Computed values

Al4AsSb3 (I-42m) | PET-OMAD-S (machine-learned potential) | cell volume per atom: 27 Å³ per atom
HfNI (P4/nmm), on the lattice of ThNI | B3PW91 | calculated Eg (direct): 2.256 eV
TiIrCoAl (F-43m) | r²SCAN (remark: without LO-TO splitting) | top zone-centre optical mode: 329 cm⁻¹
La4AsTe3 (Cmmm) | HSE (remark: doubtful: it includes the strain energy of another functional's geometry) | E_f: -1.9 eV atom⁻¹
cubic ZrHfBa₂O₆ (Fm3̄m), -1% equibiaxial strain in (001) | GGA-PBEsol | calculated Eg (direct): 3.323 eV
tetragonal InCu₅P (P4/mmm) | r²SCAN | density of states within about 0.2 eV of the Fermi energy: 0.265 states/eV per atom
hexagonal Al₃In₂CuSc₃ (P6̄2m) | GGA-PBEsol | electrical resistivity at 300 K: 38 μΩ·cm
orthorhombic V₂ScN (Cmmm) | GGA-PBEsol | E_f: -0.8 eV atom⁻¹
In2AlBN4 (I-4), +2% uniaxial strain along [110], other dimensions held | r²SCAN | strain-induced change in total energy: 4.682 meV/atom | σ (uniaxial, tension positive): 7.004 GPa
Ga7P3As4 (R3m) | r2SCAN+rVV10 (remark: doubtful: it includes the strain energy of another functional's geometry) | E_f: -0.5 eV atom⁻¹
tetragonal ZnHgTe₂ (I4̄2d) | PET-MAD-S 1.6+D3(BJ) (machine-learned potential) | orientation-averaged phonon thermal conductivity at 300 K: 1.920 W/m-K | κ_lat ⊥ c at 300 K: 1.910 W/m-K | c-axis lattice thermal conductivity at 300 K: 1.941 W/m-K | mean phonon thermal conductivity κph at 300 K, excluding phonon-isotope scattering: 1.934 W/m-K
trigonal Zn₅HgS₃Se₃ (P3m1) | r²SCAN | electron effective mass: 0.15 m_0
Pt2Ge2TeS (P21) | GAM | calculated band gap Eg: 0.0 eV
monoclinic Bi₂Ba₂O₂Te₃ (C2/m) | r²SCAN | cell volume per atom: 31 Å³ per atom
triclinic Co₄SbAs₃S₄ (P1) | PET-OMat-S+D3(BJ) (machine-learned potential) | E_f: -0.5 eV atom⁻¹
tetragonal rutile tin dioxide, [001]–[110] shear strain: +1.2% | rigid-ion Morse (force field) | wavenumber of the lowest-lying optical phonon at the Brillouin zone centre (negative if imaginary): 171.6 cm⁻¹
tetragonal PdNiLaAs₂ (I4̄m2), +0.5% equibiaxial strain in (110) | rMS-RPBEl | density of states within about 0.2 eV of the Fermi energy: 0.395 states/eV per atom | strain-induced change in total energy: 0.398 meV/atom | mean in-plane stress σ∥ (positive = tensile): 0.701 GPa
monoclinic Mo₂WHfTe₈ (C2) | vdW-DF-cx | density of states within about 0.4 eV of the Fermi energy: 0.553 states/eV per atom
trigonal LaBaNaBr₆ (P3) | HSE | E_f: -2.2 eV atom⁻¹
Sn2SiGe3 (P3m1) | PET-OMat-S (machine-learned potential) | shear modulus (VRH average): 31.92 GPa | E_Hill: 79.07 GPa | elastic tensor component C11: 96.04 GPa | elastic tensor component C12: 29.82 GPa | elastic tensor component C13: 23.46 GPa | elastic tensor component C33: 108.0 GPa
cubic PdTi₃ (Pm3̄n) | GGA-PBEsol | λ: 0.749 | electron mean free path (EMFP) at 300 K: 1.679 nm
monoclinic Sc₂Te₂Se (Cc) | HSE (remark: without LO-TO splitting) | top zone-centre optical mode: 281 cm⁻¹
monoclinic Al₄GaBN₆ (Cm) | LC-ωPBE | calculated band gap Eg: 10.6 eV
LiGeP (R3m) | HSE | calculated Eg (direct): 2.043 eV